{"formula": "bare ZrN(100) following oxygen adsorption, 7.2 × 10¹⁴ cm⁻² O added", "case": "periodic surface cell, 0.84 nm² in area", "xc": "rev-vdW-DF2//r2SCAN+rVV10", "remark": "a rebuilt layer, which a real surface needn't reach; the slab may be too thin", "work function [eV]": 4.30, "change in work function from the unmodified surface [eV]": 1.58}
{"formula": "a-InGaZnO (In:Ga:Zn = 3:2:1)", "case": "O atom (neighbours Ga at 1.83 Å (which has 4 O), Zn at 2.13 Å (6 O), In at 2.23 Å (5 O), In at 2.29 Å (6 O)), defect-free quenched configuration #5, spectral broadening 1 eV, measured ZnO peak used as the energy calibration standard", "xc": "LAK with a full core hole on r2SCAN geometries", "remark": "such values missed their lab check; a learned potential made the glass", "onset of the O K-edge absorption (where the cross-section reaches 0.25 Mb) [eV]": 532.00, "centroid of the O K-edge absorption (over 528 to 548 eV) [eV]": 538.28, "peak energy of the O K-edge absorption (1st of 2 peaks) [eV]": 533.7, "peak energy of the O K-edge absorption (2nd of 2 peaks) [eV]": 535.2}
{"formula": "4H-SiC", "case": "aluminum substituting for carbon (AlC), at a hexagonal (h) C lattice site, total spin moment 1 μB in the 0 charge state and 0 μB in the -1 charge state, a metastable rather than ground state in the -1 charge state", "xc": "HISS", "remark": "the same atoms are lower as another defect", "mass-weighted displacement ΔQ between the charge states (0/-1) [amu^½ Å]": 0.80, "largest displacement of an atom between the charge states (0/-1) [Å]": 0.06}
{"formula": "Be_i in a-SiN:H ([H] = 20 at.%)", "case": "most stable site in each amorphous cell, cell-averaged", "xc": "DFT-r2SCAN", "remark": "not checked against measurements; the glass is a bond-switching model; the guest binds to a flaw of the glass in some cells", "transition level above valence band (+2/0) [eV]": 1.03}
{"formula": "an extra Mg atom in amorphous ZrSiO4", "case": "Fermi level at mid-gap", "xc": "PBEsol on r2SCAN geometries", "remark": "not checked against measurements; a learned potential made the glass", "most stable charge state [e]": 2}
{"formula": "clean Si(001)-(2×1) apart from the reaction site", "case": "reaction Ge2H5* → GeH2* + GeH3* (decomposition of an adsorbed fragment; the group's GeH3 moves to a surface Si atom that is bonded to its site, and its Ge atom bonds to a surface Si atom that is bonded to its site) at neighbouring atoms of two dimers in one row (Si-Ge2H5 and Si-H), slab model with a 2.36 nm² lateral cell", "xc": "HSE06-D3(BJ)//r2SCAN+rVV10", "remark": "not checked against measurements; a state with two lone dangling bonds may have a lower, spin-polarized form; other bonds change too; the reference surface relaxed to a lower form", "reaction energy [eV]": 0.03}
{"formula": "alpha-quartz SiO2", "sg": "P3221, no. 154", "case": "fluorine–carbon complex (FO–CSi), overall spin moment 0 μB when the defect charge is +1, 1 μB when it is 0, metastable arrangement when it is 0", "xc": "HISS", "mass-weighted displacement ΔQ between the charge states (+1/0) [amu^½ Å]": 2.63, "largest displacement of an atom between the charge states (+1/0) [Å]": 0.19}
{"formula": "Sn_2/β-Si3N4(10-10), NH2 density 4.5 nm⁻², NH density 4.5 nm⁻²", "case": "adsorption only, no surface reaction", "xc": "rev-vdW-DF2", "remark": "the same calculation in r2SCAN+rVV10 missed its lab check; may include a change of the surface itself", "energy of the heaped or upright form less the flat-lying form [eV]": 0.71}